Nb$_{2}$WMo$_{2}$(100) in C2/m, no. 12 (13.0 Å thick) was studied in DFT-LDA, where its theoretical band gap E$_{g}$ equals 0.00 eV.
Within GGA-PBE, Si$_{2}$C in Fd$\bar{3}$m, no. 227 (remark: doubtful: it includes the strain energy of another functional's geometry) is found to have a heat of formation of 0.70 eV per atom.
SiC(10$\bar{1}$0) in P6$_{3}$/mmc, no. 194 (9.9 Å thick) was studied in DFT-LDA, where its electronic density of states near the Fermi level (within about 0.2 eV) equals 0.414 states/eV per atom.
Within GGA-PBE, the (001) surface of diamond-cubic Ge in Fd-3m (13.0 Å film, hydrogen-capped) is found to have an IP of 4.64 eV.
Within GGA-PBEsol, Fe$_{3}$NiB$_{2}$(110) in Fmm2, no. 42 (3.6 Å thick) is found to have an average nearest-neighbor distance of 1.970 angstrom, a slab thickness between the outermost nuclei of 2.448 angstrom and a shortest nearest-neighbor distance of 1.830 angstrom.
TaNbTiVO$_{8}$ in Cm, no. 8 was studied in r²SCAN, where its theoretical band gap E$_{g}$ equals 0.00 eV.
Within DFT-LDA, layered hexagonal AlN in P63/mmc is found to have a theoretical band gap E$_{g}$ of 3.28 eV. Experimentally, AlN (P63mc) has a band gap of 5.9 eV.
Within GGA-PBE, NiCu(11$\bar{2}$0) in P$\bar{6}$m2, no. 187 (8.6 Å thick) is found to have a WF of 4.53 eV.